First-principles data

When trigonal NiMgPbF6 (space group P-31c, #163) is calculated with r²SCAN+U, the V_zz at the Pb nucleus is -6.87 ×10²¹ V/m², the η_Q(Pb) is 0.00, the V_zz at the Mg nucleus is 0.28 ×10²¹ V/m², the η_Q(Mg) is 0.00, the magnitude of the Mg quadrupole coupling constant is 1.35 MHz and the highest Mg NQR frequency is 0.405 MHz.
When tetragonal Al4In3AuBa2 (space group P-4m2, #115) is calculated with r2SCAN, the V_zz at the Ba nucleus is -2.69 ×10²¹ V/m², the η_Q(Ba) is 0.63, the magnitude of the Ba quadrupole coupling constant is 15.3 MHz and the highest Ba NQR frequency is 8.17 MHz.
We ran r²SCAN+rVV10 on triclinic C14H32N2O8P2 (space group P-1, #2) and found that its V_zz at the P nucleus is -10.8 ×10²¹ V/m², its η_Q(P) is 0.30, its V_zz at the N nucleus is -6.23 ×10²¹ V/m², its η_Q(N) is 0.29, its magnitude of the N quadrupole coupling constant is 3.08 MHz and its highest N NQR frequency is 2.53 MHz.
When Rb2UCl6 (space group P21/c) is calculated with r²SCAN+U, the V_zz at the Rb nucleus is 0.83 ×10²¹ V/m², the η_Q(Rb) is 0.67, the magnitude of the Rb quadrupole coupling constant is 2.66 MHz and the highest Rb NQR frequency is 1.43 MHz.